First-principles data

[transition-state theory on rev-vdW-DF2//r²SCAN+rVV10] bare Ru(0001), reaction HfCl4 → HfCl3* + Cl* at a full inhibitor layer of methanesulfonic acid (bound by MeSO3H → CH3SO3* + ½ H2; 5.7 per nm²), less one molecule per cell,, 1.57 nm² cell, gas at 10 Pa (remark: not checked against measurements; a lower path may exist; from a constrained structure, not a true saddle; includes a rearrangement of the surface; the inhibitors move aside, over an unknown barrier; the top may be a constrained point on the way into the layer; with estimated vibrations): log10 k_fwd (k_fwd in s⁻¹, adsorbed reactant) at 250 °C = 0.8
[HSE06 ΔSCF on r²SCAN+rVV10 geometries] pristine AlN(10-10), surface Al atom (bonded to 4 N, and to Ga of the adsorbate; 1.0 Å below the adsorbate-free surface's top heavy atom) beside reacted GaMe3 (split into CH3Ga (on Al and N) and 2 × CH3 (on Al)), coverage 1.08 per nm² (remark: its lab check passed, but had no case like this; its calibration, in a metal, may not carry over; other products may be lower): Al 2p3/2 binding energy (referenced to the vacuum level of the adsorbate-free surface, calibrated to one measured line) = 77.44 eV
[PBE0-D3(BJ)//ωB97X-D3(BJ)] gas-phase dissociative electron attachment e⁻ + SiMe2I2 → SiMe2I + I⁻ (remark: not checked against measurements): minimum energy thermochemically required for the reaction at 0 K = 0.29 eV
[one-shot HSE06 on r²SCAN+rVV10 orbitals and geometries] freestanding HfO2 membrane with (101) faces and 5 cation layers, derived from the tetragonal P42/nmc polymorph, indexed on a 3.6 × 3.6 × 5.2 Å cell, with 1 HF taken up on each face per 45 Å² cell (remark: not checked against measurements; sensitive to the arrangement of H): ionisation potential shift relative to the clean slab (measured from the bulk valence band maximum, averaged over the two faces) = 0.20 eV
[LAK ΔSCF on r²SCAN geometries] amorphous In-Ga-Zn-O (In:Ga:Zn = 2:1:2), O atom (neighbours Ga at 1.84 Å (which has 4 O), Zn at 2.09 Å (4 O), In at 2.23 Å (6 O), In at 2.30 Å (6 O)), defect-free, quenched sample 4 (remark: not checked against measurements; a learned potential made the glass): XPS chemical shift ΔE_b of the O 1s level relative to its mean in the defect-free film = 0.10 eV
[PBEsol ΔSCF on r²SCAN+rVV10 geometries] pristine NiAl(110), C atom (bonded to 3 H and Si; one of 3 alike) of intact adsorbed SiMe3F, coverage 1.08 per nm² (remark: not checked against measurements; the hole is probably overscreened in this small cell): core-level C 1s binding-energy shift (relative to C bonded to 3 H and Si in gaseous SiMe3F, after adding the adsorbate-free surface's work function) = -0.48 eV
[RPBE ΔSCF on r²SCAN+rVV10 geometries] pristine TiN(100), S atom (bonded to H and C, and to Ti of the surface) of intact adsorbed HexSH, coverage 0.86 per nm² (remark: its lab check passed, but had no case like this): S 2p3/2 BE (vs. E_F, one-point calibration to experiment) = 164.27 eV
[DD-r²SCAN] c-indium(III) oxide, sulfur on the oxygen site, net spin 0 μB at charge +4 and 1 μB at charge +3, in a metastable form at charge +4 (remark: the same atoms are lower as another defect; one charge is never the lowest (negative U); one vibration describes it poorly; such values missed their lab check): energy of the effective phonon mode at charge +4, 1D configuration coordinate for the +4/+3 transition = 46 meV, energy of the effective phonon mode at charge +3, 1D configuration coordinate for the +4/+3 transition = 26 meV
[r²SCAN+rVV10//rev-vdW-DF2] the reaction Si2H6* → 2 SiH3* on Mo(110) precovered with 10.7 O per nm², 1.12 nm² cell (remark: the same calculation in rev-vdW-DF2 missed its lab check on clean surfaces' barriers; the layer rearranges into a higher form than its reference, and a lower one may exist; an adsorbed state may be short-lived; the layer has a lower arrangement that the search missed): reverse reaction barrier with respect to separately adsorbed products = 2.32 eV
[r²SCAN+rVV10] Si(100)-(2×1):H (one H per dimer atom), reaction Si-H* + SiMe3(NHSiMe3) → Si-SiMe3* + SiMe3(NH2) (ligand exchange on a hydrogen-ended surface), 1.18 nm² cell: length of the new Si-Si bond in the product = 2.37 Å
[DFT-HSE06] regular Si-Si bond site with chlorine added near the interface between SiO2 and a (001)-oriented Si substrate (model 2), 1.9 Å into the Si from interface 1 (remark: one site in one model): net spin magnetic moment in charge state 0 = 1 μ_B, d(Cl–Si), shortest bond of the Cl atom, q = 0 = 2.1 Å, intrinsic atomic orbital (IAO) partial charge of Cl in charge state 0 = -0.28 e, highest Hirshfeld atomic spin density, on Si, q = 0 = 0.54 μ_B
[PBE0-D3(BJ)] gaseous Sc(thd)3, thd: 2,2,6,6-tetramethyl-3,5-heptanedionato: electric dipole moment = 1.19 D, HOMO level = -6.47 eV, computed E_LUMO − E_HOMO = 5.12 eV, ZPVE = 2224.3 kJ mol⁻¹, S°_298 = 1112 J/(mol K), strongest IR band position (harmonic) = 1630 cm⁻¹
[PBE0-D3(BJ)//ωB97X-D3(BJ)] the gas-phase dissociation AlCl2(NCO) → AlCl2 + NCO (remark: not checked against measurements): bond strength (BDE, 0 K) = 5.03 eV
[CCSD(T)//ωB97X-D3(BJ)] gas-phase ligand-exchange reaction AlH(CH3)2 + SiCl4 → AlH(CH3)Cl + SiCl3CH3 (remark: not checked against measurements): ΔH‡ (298 K, singlet path, vs. separated reactants) = 83.7 kJ mol⁻¹
[transition-state theory on rev-vdW-DF2 on r²SCAN+rVV10 geometries] one Ar atom on free-standing graphene with a six-atom hole (one ring) (remark: not checked against measurements; rough, by a factor of ten or more; no tunnelling): base-10 logarithm of the membrane-crossing rate per opening in s⁻¹ from the gas phase at 1 bar and 25 °C = -1.8, base-10 logarithm of the membrane-crossing rate per opening in s⁻¹ from the gas phase at 1 bar and 400 °C = 2.8
[DFT-HSE06] rhombohedral indium gallium zinc oxide [No. 160], ordered model, (1 Ga + 3 Zn)-coordinated O site: nearest-neighbor O–Ga distance = 1.97 Å, spring constant for stretching between oxygen and the closest gallium atom = 4.7 eV/Å², d(O–Zn) for the 3 closest Zn atoms = 2.00 Å, O–Zn bond-stretching stiffness for each of the 3 Zn atoms closest to O = 4.9 eV/Å²